DFT results

Formula; System; Method; Remark; Result
amorphous HfO2 loaded with 15.1 nm⁻² HF, starting from the bare surface; recoil ejection of HfF3 from the surface, kick along the outward normal to the group HfF3 as a whole, which has 3 Hf-F bonds to the surface and whose Hf lies 1.54 Å below the highest atom, 1.19 nm² cell at 0 K, one trajectory after a recoil of 14.88 eV, the departing fragment being the kicked atoms with any ligands that hung on them, less any that have broken away; r2SCAN molecular dynamics; "may be off, as the trajectory didn't conserve energy well; a learned potential made the glass"; "normal-component kinetic energy of the leaving fragment at 14.8 fs 13.57 eV; normal-component kinetic energy of the leaving fragment at 31.3 fs 11.44 eV; normal-component kinetic energy of the leaving fragment at 47.8 fs 9.53 eV; normal-component kinetic energy of the leaving fragment at 67.3 fs 7.49 eV; normal-component kinetic energy of the leaving fragment at 88.3 fs 5.94 eV; normal-component kinetic energy of the leaving fragment at 110.8 fs 6.81 eV"
Br-for-OH exchanged (6.9 nm⁻²) reconstructed amorphous InGaZnO4 with OH; recoil ejection of ZnBr from the surface, kick along the outward normal to the group ZnBr as a whole with ligands that it shared with its neighbours, which has 2 Zn-O, 1 Zn-Br, 1 Br-In and 1 Br-Zn bonds to the surface and whose Zn lies 1.66 Å below the highest atom, 1.16 nm² cell at 0 K, one trajectory after a recoil of 4.775 eV, the departing fragment being the kicked atoms with any ligands that hung on them, less any that have broken away; r2SCAN molecular dynamics; "may be off, as the trajectory didn't conserve energy well; a learned potential made the glass"; "normal-component kinetic energy of the leaving fragment at 218.04 fs 0.92 eV; normal-component kinetic energy of the leaving fragment at 269.03 fs 0.60 eV; normal-component kinetic energy of the leaving fragment at 326.03 fs 0.78 eV; normal-component kinetic energy of the leaving fragment at 371.03 fs 0.69 eV; normal-component kinetic energy of the leaving fragment at 449.03 fs 0.32 eV; normal-component kinetic energy of the leaving fragment at 524.03 fs 0.44 eV"
hydroxylated m-ZrO2 (-111) bearing 4.5 bridge-bonded OH groups per nm²; recoil ejection of Zr from the surface, kick along the outward normal to the Zr atom, which has 6 Zr-O bonds to the surface and lies 2.05 Å below the highest atom, 1.33 nm² cell at 0 K, one trajectory after a recoil of 23.0 eV, the departing fragment being the kicked atoms with any ligands that hung on them, less any that have broken away; r2SCAN molecular dynamics; may be off, as the trajectory didn't conserve energy well; "normal-component kinetic energy of the leaving fragment at 7.85 fs 21.01 eV; normal-component kinetic energy of the leaving fragment at 16.21 fs 17.74 eV; normal-component kinetic energy of the leaving fragment at 23.68 fs 14.32 eV; normal-component kinetic energy of the leaving fragment at 34.18 fs 9.32 eV; normal-component kinetic energy of the leaving fragment at 47.68 fs 4.59 eV; normal-component kinetic energy of the leaving fragment at 64.18 fs 3.43 eV"